Simulation summary

compound, space group, case, functional, remark, result
tetragonal La2Zr2O5S2, "I4/mmm, tetragonal", absolute temperature 300 K, DFT (r2SCAN), -, median speed (heat carriers along the best direction) 2.5 km/s; median lifetime (heat carriers along the best direction) 14 ps
orthorhombic BaYAgSe3, "Cmcm, orthorhombic", absolute temperature 300 K, r2SCAN+rVV10, -, median speed (heat carriers along the worst direction) 1.5 km/s; median lifetime (heat carriers along the worst direction) 19 ps
lithium niobite (LiNbO2), -, absolute temperature 600 K, DFT (r2SCAN), -, median speed (heat carriers along the worst direction) 3.2 km/s; median lifetime (heat carriers along the worst direction) 3.1 ps
monoclinic Hf2TiS6, "C2/m, monoclinic", absolute temperature 300 K, r2SCAN+rVV10, -, median speed (heat carriers along the best direction) 2.2 km/s; median lifetime (heat carriers along the best direction) 9.4 ps
monoclinic Mg2Rh3O8, "C2/m, monoclinic", absolute temperature 600 K, DFT (r2SCAN), -, median speed (heat carriers along the best direction) 2.6 km/s; median lifetime (heat carriers along the best direction) 3.9 ps
orthorhombic CuTaS3, "Pnma, orthorhombic", absolute temperature 300 K, DFT (r2SCAN), -, median speed (heat carriers along the best direction) 2.2 km/s; median lifetime (heat carriers along the best direction) 32 ps
orthorhombic Ba2Nb2O7, "Cmc2_1, orthorhombic", absolute temperature 600 K, DFT (r2SCAN), -, median speed (heat carriers along the best direction) 2.3 km/s; median lifetime (heat carriers along the best direction) 0.56 ps
monoclinic LiCrBr4, "P2/m, monoclinic", absolute temperature 300 K, r2SCAN+U+rVV10, -, median speed (heat carriers along the worst direction) 1.2 km/s; median lifetime (heat carriers along the worst direction) 18 ps
Hf2Se3S, P-3m1, at 300 K, r2SCAN+rVV10, -, median speed (heat carriers along the best direction) 2.2 km/s; median lifetime (heat carriers along the best direction) 30 ps
tetragonal Sm2O2Te, "I4/mmm, tetragonal", absolute temperature 600 K, DFT (r2SCAN), -, median speed (heat carriers along the worst direction) 1.9 km/s; median lifetime (heat carriers along the worst direction) 5.5 ps
orthorhombic As2O5, -, absolute temperature 600 K, DFT (r2SCAN), -, median speed (heat carriers along the best direction) 2.5 km/s; median lifetime (heat carriers along the best direction) 2.5 ps
orthorhombic BiAsSe, "Pnma, orthorhombic", absolute temperature 300 K, r2SCAN+rVV10, -, median speed (heat carriers along the worst direction) 1.0 km/s; median lifetime (heat carriers along the worst direction) 33 ps
monoclinic MnNbO4, "C2/m, monoclinic", absolute temperature 600 K, r2SCAN+U, -, median speed (heat carriers along the best direction) 2.7 km/s; median lifetime (heat carriers along the best direction) 2.9 ps
orthorhombic K2NiVS4, "Fddd, orthorhombic", absolute temperature 300 K, r2SCAN+rVV10, -, median speed (heat carriers along the best direction) 1.8 km/s; median lifetime (heat carriers along the best direction) 1.9 ps
tetragonal BiOCl, P4/nmm, at 300 K, r2SCAN+rVV10, -, median speed (heat carriers along the best direction) 1.8 km/s; median lifetime (heat carriers along the best direction) 7.0 ps
orthorhombic BaP4Te2, "Pnma, orthorhombic", absolute temperature 600 K, r2SCAN+rVV10, -, median speed (heat carriers along the best direction) 2.2 km/s; median lifetime (heat carriers along the best direction) 2.8 ps
monoclinic NaCu3F7, "C2/c, monoclinic", absolute temperature 300 K, DFT (r2SCAN), -, median speed (heat carriers along the best direction) 1.8 km/s; median lifetime (heat carriers along the best direction) 1.7 ps
rhombohedral ordered Ga0.5Al0.5O, "R-3m, rhombohedral", absolute temperature 600 K, DFT (r2SCAN), "These force constants put the top of the spectrum at 736 cm⁻¹, where frozen waves give 822, so the fit is doubtful", median speed (heat carriers along the worst direction) 4.1 km/s; median lifetime (heat carriers along the worst direction) 17 ps
orthorhombic Cs2Pd3Te4, "Fmmm, orthorhombic", absolute temperature 300 K, r2SCAN+rVV10, -, median speed (heat carriers along the worst direction) 0.67 km/s; median lifetime (heat carriers along the worst direction) 16 ps
tetragonal ThNCl, "P4/nmm, tetragonal", absolute temperature 300 K, DFT (r2SCAN), -, median speed (heat carriers along the worst direction) 1.6 km/s; median lifetime (heat carriers along the worst direction) 18 ps
monoclinic SrCu(SeO3)2, "C2/c, monoclinic", absolute temperature 300 K, DFT (r2SCAN), -, median speed (heat carriers along the best direction) 1.7 km/s; median lifetime (heat carriers along the best direction) 4.9 ps
hexagonal BN, -, absolute temperature 300 K, r2SCAN+rVV10, -, median speed (heat carriers along the worst direction) 2.4 km/s; median lifetime (heat carriers along the worst direction) 7.5 ps
orthorhombic Ba2MnHfSe5, "Cmc2_1, orthorhombic", absolute temperature 300 K, r2SCAN+rVV10, -, median speed (heat carriers along the best direction) 1.4 km/s; median lifetime (heat carriers along the best direction) 9.0 ps
orthorhombic Ba2MgAsP, "Cmc2_1, orthorhombic", absolute temperature 300 K, r2SCAN+rVV10, -, median speed (heat carriers along the best direction) 1.7 km/s; median lifetime (heat carriers along the best direction) 15 ps
monoclinic PdAu2F8, "P2_1/c, monoclinic", absolute temperature 300 K, DFT (r2SCAN), -, median speed (heat carriers along the best direction) 1.2 km/s; median lifetime (heat carriers along the best direction) 9.9 ps
tetragonal MnO2, "P4_2/m, tetragonal", absolute temperature 300 K, r2SCAN+U, -, median speed (heat carriers along the best direction) 3.8 km/s; median lifetime (heat carriers along the best direction) 18 ps
rhombohedral Sc2GeBr2, "R-3m, rhombohedral", absolute temperature 300 K, r2SCAN+rVV10, -, median speed (heat carriers along the best direction) 1.9 km/s; median lifetime (heat carriers along the best direction) 14 ps
tetragonal Tl2CdSnS4, "I-42m, tetragonal", absolute temperature 300 K, r2SCAN+rVV10, -, median speed (heat carriers along the best direction) 2.4 km/s; median lifetime (heat carriers along the best direction) 1.6 ps
monoclinic SrAg(SeO3)2, "C2/c, monoclinic", absolute temperature 600 K, DFT (r2SCAN), -, median speed (heat carriers along the best direction) 1.6 km/s; median lifetime (heat carriers along the best direction) 2.1 ps
monoclinic PtGeSe4, "C2/m, monoclinic", absolute temperature 300 K, r2SCAN+rVV10, -, median speed (heat carriers along the best direction) 2.0 km/s; median lifetime (heat carriers along the best direction) 26 ps
trigonal BaSb2O6, "P-31m, trigonal", absolute temperature 600 K, DFT (r2SCAN), -, median speed (heat carriers along the best direction) 2.2 km/s; median lifetime (heat carriers along the best direction) 4.7 ps
rhombohedral ordered Zr0.75Ti0.25S2, "R-3m, rhombohedral", absolute temperature 300 K, r2SCAN+rVV10, -, median speed (heat carriers along the worst direction) 2.1 km/s; median lifetime (heat carriers along the worst direction) 30 ps